DFT results

Within rVV10, ThOHBr (space group R$\bar{3}$m, No. 166) is found to have a calculated direct band gap of 3.484 eV.
KY$_{2}$NbO$_{6}$ (space group R3, No. 146) was studied in LDA (remark: doubtful: it includes the strain energy of another functional's geometry), where its E$_{f}$ equals -3.35 eV/atom.
Ba$_{4}$Ir$_{2}$Pt$_{2}$C$_{3}$N (space group Fmmm, No. 69) was studied in GGA-PBEsol, where its density of states N(E) averaged over approximately E$_{F}$ ± 0.4 eV equals 0.404 states/eV per atom, its G$_{H}$ equals 40.65 GPa, its VRH Young's modulus equals 107.3 GPa, its ν$_{VRH}$ equals 0.320, its aggregate compressional wave velocity V$_{P}$ equals 4.131 km/s and its polycrystalline shear wave velocity equals 2.124 km/s.
CsK3Au2Bi2 (space group Pm) was studied in r2SCAN50, where its calculated band-gap energy equals 3.04 eV.
BAl3Sb4 (space group R3m) was studied in MACE-MPA-0 (machine-learned potential), where its lowest ω$_{opt}$(Γ) (< 0 if imaginary) equals 42.46 cm-1.
WMoPt2 (space group P4/mmm) was studied in r²SCAN, where its elastic stiffness constant C$_{13}$ equals 212.6 GPa, its elastic stiffness constant C$_{33}$ equals 488.6 GPa, its elastic stiffness constant C$_{44}$ equals 192.2 GPa, its ν$_{VRH}$ equals 0.285, its aggregate compressional wave velocity V$_{P}$ equals 5.287 km/s and its polycrystalline shear wave velocity equals 2.897 km/s.
Within LDA, Fe$_{3}$GaSi$_{2}$ (space group P6/mmm, No. 191) (+1.6% (0001) biaxial strain, out-of-plane dimension fixed) is found to have a net magnetization of 0.00 μ_B/atom.
CaC2-type yttrium dicarbide (+1% biaxial strain parallel to (001)) was studied in PET-OMat-S (machine-learned potential), where its lowest ω$_{opt}$(Γ) (< 0 if imaginary) equals 301.0 cm-1.